First-principles data

Calculations on Na$_{2}$SnF$_{6}$ (sodium hexafluorostannate(IV)) (P4$_{2}$/mnm, No. 136) with r2SCAN yield an electron density of states mass of 0.70 m_e, an effective density of conduction states at 300 K of 1.5e+19 per cm³, a distance to the next conduction band of 0.86 eV, a hole mass of 8.3 m_e, a hole density of states mass of 6.5 m_e and an effective density of valence states at 300 K of 4.1e+20 per cm³.

With r2SCAN, we obtain for Sc$_{12}$NbC$_{7}$ (R$\bar{3}$, No. 148) an electrons per atom (filled shells, Sc 3d) of 1.7, a band centre from the Fermi level (filled shells, Sc 3d) of -1.76 eV, an electrons per atom (filled shells, Nb 4d) of 3.8, an electrons per atom (filled shells, C 2p) of 3.5 and a band centre from the Fermi level (filled shells, C 2p) of -2.39 eV.

With r2SCAN, we obtain for Cs2RbIrO4 (I-4m2) a largest spin moment within a sphere of 0.67 μB.

Calculations on AuV$_{3}$O$_{9}$ (C2/c, No. 15) with r2SCAN shifted to the HSE06 gap yield an onset of direct absorption at 1 per μm of 3.25 eV, a calculated onset above band gap of 0.32 eV, an onset of direct absorption at 10 per μm of 3.53 eV, a direct absorption at 589 nm of 0.00 per μm and an efficiency of an ideal solar cell 0.5 μm thick by direct absorption of 2.4 %.